Computed values

According to ωB97X-D3(BJ), the protonolysis reaction Ru(OH)2Cl2(g) + H2O(g) → Ru(OH)3Cl(g) + HCl(g) has an activation entropy ΔS‡ at 298 K and 1 bar for the singlet pathway from isolated reactants of -157.7 J/(mol K) and a zero-point energy correction to the activation enthalpy from separated reactants (singlet pathway) of -2.7 kJ mol⁻¹. According to ωB97X-D3(BJ), gas-phase ligand exchange between NbBr5 and SiCl4 to form NbBr4Cl and SiBrCl3 has an activation entropy ΔS‡ at 298 K and 1 bar for the singlet pathway from isolated reactants of -177.1 J/(mol K) and a zero-point energy correction to the activation enthalpy from separated reactants (singlet pathway) of 1.6 kJ mol⁻¹. At the ωB97X-D3(BJ) level, the gas-phase protolysis Al(CH3O)(CH3)2 + CH3OH → Al(CH3O)2(CH3) + CH4 shows an activation entropy ΔS‡ at 298 K and 1 bar for the singlet pathway from isolated reactants of -164.8 J/(mol K) and a zero-point energy correction to the activation enthalpy from separated reactants (singlet pathway) of -4.1 kJ mol⁻¹.